DFT results

Q: What does r2SCAN+rVV10 give for the etch step (*O)2Si(OH)2 + HF(g) → (*O)SiF(OH)2 + *OH (HF breaking the Si-O back bond; once the site has reacted with 1 H2O) on OH-terminated SiO₂(101) (α-cristobalite, single silanols, 4.9 OH nm⁻²) (1.63 nm² cell)?
A: The ZPE correction to the activation energy from the adsorbed state is -0.03 eV, the change in zero-point energy from the separated reactants to the transition state is 0.06 eV, the zero-point vibrational energy (ZPVE) correction to the pre-reaction adsorption energy is 0.09 eV and the change in zero-point energy from the separated reactants to the product is 0.12 eV.

Q: What does r2SCAN+rVV10 give for the reaction Si2H5* + H* → SiH2* + SiH4(g) (elimination from an adsorbed fragment; the group's SiH3 leaves with the other site's H) at neighbouring atoms of two dimers in one row (Si-Si2H5 and Si-H) on otherwise hydrogen-covered silicon (001)-(2×1) surface (2.36 nm² cell)?
A: The zero-point correction to the activation barrier is -0.10 eV and the ZPE correction to the reaction energy, with separated products as the final state is -0.04 eV.